Simulation summary

r2SCAN, averaged at 300 K run on BiIn3O6 [R3, #146] finished: mean hole effective mass m_h* = 2.63 m_e